DFT results

| Crystal | Case | Functional | Remark | Result |
|---|---|---|---|---|
| pristine Ru(0001) | reaction HfCl4 → HfCl3* + Cl* at a full inhibitor layer of 3-hexyne (bound by hexyne → C6H9* + ½ H2; 3.2 per nm²), 1.57 nm² cell, gas at 10 Pa | transition-state theory on optB88-vdW//r²SCAN+rVV10 | not checked against measurements; an unconfirmed saddle; the product can fall back, so it assumes a further step that takes 1 s; with estimated vibrations | log10 of the net rate per site in s⁻¹, ignoring competing reactions (150 °C) -16.6; log10 of the net rate per site in s⁻¹, ignoring competing reactions (250 °C) -15.9; log10 of the net rate per site in s⁻¹, ignoring competing reactions (350 °C) -15.5 |
| amorphous SiO₂ surface with an OH density of 4.1 nm⁻² | reaction Ru(tmm)(CO)3 → Ru(tmm)(CO)2* + CO (Ru(tmm)(CO)3 = tricarbonyl(trimethylenemethane)ruthenium) at a full inhibitor layer of butyl(dimethylamino)dimethylsilane (bound by SiMe2(nBu)(NMe2) + H* → SiC6H15* + C2H7N; 2.1 per nm²), less one molecule per cell,, 1.45 nm² cell, gas at 10 Pa | transition-state theory on r²SCAN+rVV10 | not checked against measurements; one patch of a glass that a learned potential made; the slab has a lower form; with estimated vibrations | log10 of the net rate per site in s⁻¹, ignoring competing reactions (150 °C) -15.8; log10 of the net rate per site in s⁻¹, ignoring competing reactions (250 °C) -13.1; log10 of the net rate per site in s⁻¹, ignoring competing reactions (350 °C) -11.3 |
| a-Si₃N₄ with 4.3 NH₂/nm² and 4.3 NH/nm² | reaction [C5H7O2]* + Hf(NO3)4 → NO3* + [C5H7O2]Hf(NO3)3 at a full inhibitor layer of acetylacetone (enol) (bound by Hacac + NH2* → C5H7O2* + NH3; 3.4 per nm²), 1.16 nm² cell, gas at 10 Pa | transition-state theory on HSE06-D3(BJ)//r²SCAN+rVV10 | not checked against measurements; a higher saddle may lie on the way; from a constrained structure, not a true saddle; its edge-sharing tetrahedra may be unusually reactive; one patch of a glass that a learned potential made; the slab has a lower form; with estimated vibrations | log10 of the net rate per site in s⁻¹, ignoring competing reactions (150 °C) -45.9; log10 of the net rate per site in s⁻¹, ignoring competing reactions (250 °C) -37.3; log10 of the net rate per site in s⁻¹, ignoring competing reactions (350 °C) -31.9 |
| amorphous Al₂O₃ surface with an OH density of 7.2 nm⁻² | reaction O-H* + MoCl5 → O-MoCl4* + HCl at a full inhibitor layer of butyl(dimethylamino)dimethylsilane (bound by SiMe2(nBu)(NMe2) + H* → SiC6H15* + C2H7N; 2.7 per nm²), less one molecule per cell,, 1.11 nm² cell, gas at 10 Pa | transition-state theory on HSE06-D3(BJ)//r²SCAN+rVV10 | not checked against measurements; an unconfirmed saddle; one patch of a glass that a learned potential made; the reference layer relaxed to a lower form; the separated products may be too high; the slab has a lower form; with estimated vibrations | log10 of the net rate per site in s⁻¹, ignoring competing reactions (250 °C) 0.8; log10 of the net rate per site in s⁻¹, ignoring competing reactions (400 °C) 0.2; log10 of the net rate per site in s⁻¹, ignoring competing reactions (550 °C) 0.0 |